Compound & Symmetry & Case & Functional & Remark & Average outward breathing displacement of the defect's nearest neighbours [Å] & Maximum host-atom displacement [Å] \\
\hline
intermetallic NbMoCo4 & P-6m2, No. 187 & neutral missing molybdenum atom, 36 atoms per supercell & DFT-r2SCAN & - & -0.030 & 0.135 \\
intermetallic NbCo5 & F-43m, No. 216 & neutral missing cobalt atom (16-fold site), 24 atoms per supercell & DFT-PBEsol & - & 0.016 & 0.029 \\
GeSi5 & P-6m2, No. 187 & neutral silicon-on-germanium antisite defect, 48 atoms per supercell & DFT-HSE06 & - & -0.031 & 0.039 \\
Cd6ZnSe3Te4 & P1 & neutral Cd vacancy (site 3 of 6), 28-atom cell & DFT-r2SCAN & - & -0.145 & 0.190 \\
zirconium ruthenium silicide Zr4Ru7Si6 & Im-3m, No. 229 & neutral missing ruthenium atom (12-fold site), 34 atoms per supercell & DFT-r2SCAN & - & -0.027 & 0.078 \\
Ru6Al5P & Immm & neutral Ru vacancy (next to 7 Al, 1 P and 6 Ru), 24-atom cell & DFT-r2SCAN & - & -0.005 & 0.139 \\
V2W2CN3 & Fmm2 & neutral V vacancy, 24-atom cell & DFT-r2SCAN & - & 0.067 & 0.085 \\
Na2BiInSe4 & P2/m & neutral Na-on-In antisite, 32-atom cell & DFT-r2SCAN & - & 0.188 & 0.203 \\
intermetallic Ba2PdAu3Zn4 & P-4m2, No. 115 & neutral gold-on-zinc antisite defect (site 3 of 3), 30 atoms per supercell & DFT-r2SCAN & - & 0.248 & 0.295 \\
zirconium palladium arsenide ZrPdAs & P63/mmc, No. 194 & neutral missing zirconium atom (site 1 of 2), 36 atoms per supercell & DFT-r2SCAN & - & -0.025 & 0.167 \\
CaCoTeO6 & P312, No. 149 & neutral missing oxygen atom, 27 atoms per supercell & DFT-r2SCAN & - & 0.216 & 0.257 \\
Ti6C2NO3 & C2/m, No. 12 & neutral missing titanium atom (site 2 of 2), 36 atoms per supercell & DFT-r2SCAN & - & 0.079 & 0.145 \\
niobium carbide NbC & P63/mmc, No. 194 & neutral missing niobium atom (site 1 of 2), 48 atoms per supercell & DFT-r2SCAN & - & 0.036 & 0.081 \\
intermetallic HfFePd6 & P63/mmc, No. 194 & neutral missing palladium atom (site 2 of 2), 32 atoms per supercell & DFT-r2SCAN & - & -0.029 & 0.090 \\
K3MnH5 & I4/mcm & neutral K vacancy (10-fold site), 36-atom cell & DFT-r2SCAN & not the ground state & 0.359 & 0.413 \\
Al4PAsSb2 & R3m, No. 160 & neutral missing antimony atom (site 1 of 2), 32 atoms per supercell & DFT-r2SCAN & - & -0.228 & 0.424 \\